Computed values

Ag1 Cu2 In4 (R-3m); DFT (PBEsol); elastic stiffness c33 128.8 GPa; elastic stiffness c44 33.97 GPa; Poisson's ratio (Voigt–Reuss–Hill average) 0.345; polycrystalline longitudinal sound velocity 3.664 km/s; speed of sound (shear waves, polycrystal) 1.784 km/s; Debye temperature from elastic constants 218.8 K
Nb4CrOsB4 (P4/m); DFT (PBEsol); elastic stiffness c33 413.9 GPa; elastic stiffness c44 227.6 GPa; Poisson's ratio (Voigt–Reuss–Hill average) 0.243; polycrystalline longitudinal sound velocity 7.492 km/s; speed of sound (shear waves, polycrystal) 4.367 km/s; Debye temperature from elastic constants 639.8 K
C6 Si5 Ta1 (P-4m2); DFT (PBEsol); elastic stiffness c33 364.4 GPa; elastic stiffness c44 128.8 GPa; Poisson's ratio (Voigt–Reuss–Hill average) 0.262; polycrystalline longitudinal sound velocity 8.744 km/s; speed of sound (shear waves, polycrystal) 4.969 km/s; Debye temperature from elastic constants 740.1 K
Nb5 W4 (P-3m1); DFT (PBEsol); elastic stiffness c33 352.1 GPa; elastic stiffness c44 91.68 GPa; Poisson's ratio (Voigt–Reuss–Hill average) 0.357; polycrystalline longitudinal sound velocity 5.045 km/s; speed of sound (shear waves, polycrystal) 2.377 km/s; Debye temperature from elastic constants 312.4 K
Co1 La2 Pb4 Ru3 (P-4m2); HSE06 hybrid DFT; elastic stiffness c33 150.8 GPa; elastic stiffness c44 25.53 GPa; Poisson's ratio (Voigt–Reuss–Hill average) 0.352; polycrystalline longitudinal sound velocity 3.596 km/s; speed of sound (shear waves, polycrystal) 1.717 km/s; Debye temperature from elastic constants 202.0 K
Co1 In8 Y2 (P4/mmm); r2SCAN meta-GGA; elastic stiffness c33 116.8 GPa; elastic stiffness c44 29.85 GPa; Poisson's ratio (Voigt–Reuss–Hill average) 0.286; polycrystalline longitudinal sound velocity 3.875 km/s; speed of sound (shear waves, polycrystal) 2.123 km/s; Debye temperature from elastic constants 248.0 K
Br2 Cl1 Rb3 (P-3m1), lattice parameters set to Cs3ClBr2 values; r2SCAN meta-GGA; elastic stiffness c33 12.24 GPa; elastic stiffness c44 5.15 GPa; Poisson's ratio (Voigt–Reuss–Hill average) 0.156; polycrystalline longitudinal sound velocity 2.148 km/s; speed of sound (shear waves, polycrystal) 1.371 km/s; Debye temperature from elastic constants 124.5 K
PbFCl-type ZrOS; r2SCAN meta-GGA; elastic stiffness c33 287.6 GPa; elastic stiffness c44 96.23 GPa; Poisson's ratio (Voigt–Reuss–Hill average) 0.278; polycrystalline longitudinal sound velocity 7.378 km/s; speed of sound (shear waves, polycrystal) 4.090 km/s; Debye temperature from elastic constants 565.8 K
As1 Ba2 Cd2 F2 Sb1 (P4mm); DFT (PBEsol); elastic stiffness c33 53.77 GPa; elastic stiffness c44 28.31 GPa; Poisson's ratio (Voigt–Reuss–Hill average) 0.271; polycrystalline longitudinal sound velocity 3.555 km/s; speed of sound (shear waves, polycrystal) 1.994 km/s; Debye temperature from elastic constants 229.8 K
Al2 O3 (P63/mmc); HSE06 hybrid DFT; elastic stiffness c33 415.0 GPa; elastic stiffness c44 152.0 GPa; Poisson's ratio (Voigt–Reuss–Hill average) 0.276; polycrystalline longitudinal sound velocity 10.33 km/s; speed of sound (shear waves, polycrystal) 5.750 km/s; Debye temperature from elastic constants 916.6 K [experiment: Al2 O3 (corundum, R-3c): Debye temperature 1029 K (polycrystal, 298 K, from elastic constants); Al2 O3 (phase not stated): Poisson's ratio 0.22 (ceramic, 99.5% pure), transverse speed of sound 6.4 km/s; Al2 O3 (sapphire, R-3c): longitudinal speed of sound 10.86 km/s]
Al1 Mo1 W6 (R-3m); r2SCAN meta-GGA; elastic stiffness c33 482.7 GPa; elastic stiffness c44 113.8 GPa; Poisson's ratio (Voigt–Reuss–Hill average) 0.311; polycrystalline longitudinal sound velocity 5.250 km/s; speed of sound (shear waves, polycrystal) 2.752 km/s; Debye temperature from elastic constants 366.0 K
Ba2 Cd1 N1 Ru1 (P4/mmm), lattice parameters set to Ba2RuZnN values; DFT (PBEsol); elastic stiffness c33 292.7 GPa; elastic stiffness c44 25.84 GPa; Poisson's ratio (Voigt–Reuss–Hill average) 0.310; polycrystalline longitudinal sound velocity 4.015 km/s; speed of sound (shear waves, polycrystal) 2.106 km/s; Debye temperature from elastic constants 242.8 K
Br6 Ni1 Sr1 (R-3); DFT (PBEsol); elastic stiffness c33 42.67 GPa; elastic stiffness c44 8.73 GPa
Ag1 Al4 Ni1 Ru2 (P4mm); DFT (PBEsol); elastic stiffness c33 203.8 GPa; elastic stiffness c44 94.43 GPa; Poisson's ratio (Voigt–Reuss–Hill average) 0.283; polycrystalline longitudinal sound velocity 6.123 km/s; speed of sound (shear waves, polycrystal) 3.367 km/s; Debye temperature from elastic constants 468.9 K
P2 Sc3 Sn1 (P63/mmc); HISS; elastic stiffness c33 173.2 GPa; elastic stiffness c44 71.15 GPa; Poisson's ratio (Voigt–Reuss–Hill average) 0.225; polycrystalline longitudinal sound velocity 6.399 km/s; speed of sound (shear waves, polycrystal) 3.813 km/s; Debye temperature from elastic constants 458.4 K
Ni9ZnAs2 (P4/mmm); r2SCAN meta-GGA; elastic stiffness c33 274.9 GPa; elastic stiffness c44 102.1 GPa; Poisson's ratio (Voigt–Reuss–Hill average) 0.323; polycrystalline longitudinal sound velocity 5.798 km/s; speed of sound (shear waves, polycrystal) 2.962 km/s; Debye temperature from elastic constants 443.0 K